Calculated properties

AgNb3 in No. 225
functional: DFT (PBEsol)
transverse speed of sound in a polycrystal: 2.008 km/s
elastic Debye temperature: 261.6 K

AlAu4Ti3 in No. 139
functional: DFT (PBEsol)
transverse speed of sound in a polycrystal: 1.823 km/s
elastic Debye temperature: 241.0 K

Ir6Hf3Sc2Y in No. 71
functional: DFT (r2SCAN)
transverse speed of sound in a polycrystal: 2.157 km/s
elastic Debye temperature: 277.7 K

RuOsNa2F12 in No. 5
functional: SevenNet-0 (machine-learned potential)
transverse speed of sound in a polycrystal: 1.338 km/s
elastic Debye temperature: 177.5 K

ordered Y3Au2Al0.5Ga0.5 in No. 139
functional: PET-MAD-S 1.6 (machine-learned potential)
transverse speed of sound in a polycrystal: 1.895 km/s
elastic Debye temperature: 221.7 K

In3GaAsPSb2 in Amm2
functional: DFT (r2SCAN)
transverse speed of sound in a polycrystal: 2.271 km/s
elastic Debye temperature: 243.8 K

Al3Pd2Co in No. 123
functional: DFT (PBEsol)
transverse speed of sound in a polycrystal: 3.125 km/s
elastic Debye temperature: 441.2 K

Pt2Mo2NbW3 in No. 24
functional: PET-OMAD-S (machine-learned potential)
transverse speed of sound in a polycrystal: 2.206 km/s
elastic Debye temperature: 296.5 K

Ga2NiCoIr2FeHf in No. 24
functional: MACE-MPA-0 (machine-learned potential)
transverse speed of sound in a polycrystal: 2.201 km/s
elastic Debye temperature: 305.6 K

Ni2CoFe9Mn3 in No. 8
functional: MEAM (force field)
transverse speed of sound in a polycrystal: 2.503 km/s
elastic Debye temperature: 369.4 K

ordered Nb2Co2GaSb0.5As0.5 in No. 82
functional: MACE-MPA-0 (machine-learned potential)
transverse speed of sound in a polycrystal: 3.057 km/s
elastic Debye temperature: 402.1 K

Mg7ZnSeTe7 in Pmm2
functional: DFT (r2SCAN)
transverse speed of sound in a polycrystal: 1.966 km/s
elastic Debye temperature: 206.6 K

ordered Sr0.5Ca0.5CuCl4 in No. 97
functional: PET-OMat-S (machine-learned potential)
transverse speed of sound in a polycrystal: 1.976 km/s
elastic Debye temperature: 228.1 K

ordered Na0.5Li1.5MnBr2Cl2 in No. 6
functional: DFT (r2SCAN)
transverse speed of sound in a polycrystal: 2.057 km/s
elastic Debye temperature: 239.6 K

TiCsSeS2 in No. 2
functional: DFT (PBEsol)
transverse speed of sound in a polycrystal: 1.440 km/s
elastic Debye temperature: 154.3 K

ordered BaPdSe1.5S0.5 in No. 6
functional: PET-OMat-S+D3(BJ) (machine-learned potential)
transverse speed of sound in a polycrystal: 1.767 km/s
elastic Debye temperature: 195.7 K

Sc3YSi6Ge6 in No. 8
functional: PET-OMat-S (machine-learned potential)
transverse speed of sound in a polycrystal: 3.309 km/s
elastic Debye temperature: 413.9 K

Bi2SO6 in No. 15
functional: DFT (PBEsol)
transverse speed of sound in a polycrystal: 2.281 km/s
elastic Debye temperature: 324.4 K

In4Au8Bi3Sb in Fmm2
functional: PET-OMat-S (machine-learned potential)
transverse speed of sound in a polycrystal: 1.111 km/s
elastic Debye temperature: 128.5 K

Bi4Au3AgSr4 in No. 215
functional: hybrid DFT (HSE06)
transverse speed of sound in a polycrystal: 1.469 km/s
elastic Debye temperature: 157.1 K

Ce4TeSe3Cl4 in No. 107
functional: SevenNet-l3i5 (machine-learned potential)
transverse speed of sound in a polycrystal: 2.051 km/s
elastic Debye temperature: 232.0 K

Mg3ZnGe2Si2O12 in P1
functional: MACE-MPA-0+D3(BJ) (machine-learned potential)
transverse speed of sound in a polycrystal: 4.123 km/s
elastic Debye temperature: 618.1 K

ordered Sc4PTe0.5Se0.5S2 in No. 12
functional: PET-MAD-S 1.6 (machine-learned potential)
transverse speed of sound in a polycrystal: 3.601 km/s
elastic Debye temperature: 443.4 K

CGe3 in No. 59
functional: MACE-MPA-0 (machine-learned potential)
remark: doubtful: it relaxed to a cell whose proportions differ from the given one's by over 8%
transverse speed of sound in a polycrystal: 2.530 km/s
elastic Debye temperature: 330.6 K

ordered Zr1.5Ti2.5AuAg in No. 44
functional: EAM (force field)
remark: doubtful: it relaxed to a cell whose proportions differ from the given one's by over 8%
transverse speed of sound in a polycrystal: 1.774 km/s
elastic Debye temperature: 222.7 K

Ni6CdSrO8 in No. 200
functional: PET-OMAD-S (machine-learned potential)
transverse speed of sound in a polycrystal: 3.457 km/s
elastic Debye temperature: 532.4 K

Ga2AlCd3As3Se3 in No. 8
functional: PET-OMat-S (machine-learned potential)
transverse speed of sound in a polycrystal: 2.233 km/s
elastic Debye temperature: 248.6 K

Au3AgIn4As8 in No. 2
functional: PET-MAD-S 1.6 (machine-learned potential)
remark: doubtful: it relaxed to a cell whose proportions differ from the given one's by over 8%
transverse speed of sound in a polycrystal: 1.636 km/s
elastic Debye temperature: 192.1 K

Ta2TiSi5Ge in No. 5
functional: PET-MAD-S 1.6 (machine-learned potential)
transverse speed of sound in a polycrystal: 3.983 km/s
elastic Debye temperature: 536.6 K

Ca2GeS4 in No. 70
functional: DFT (PBEsol)
transverse speed of sound in a polycrystal: 2.637 km/s
elastic Debye temperature: 303.8 K

PbInLa6Ge in No. 174
functional: PET-OMAD-S (machine-learned potential)
transverse speed of sound in a polycrystal: 1.091 km/s
elastic Debye temperature: 116.6 K

Ni2Pd2TiZrHfAs4 in No. 6
functional: PET-OMat-S (machine-learned potential)
transverse speed of sound in a polycrystal: 2.565 km/s
elastic Debye temperature: 333.4 K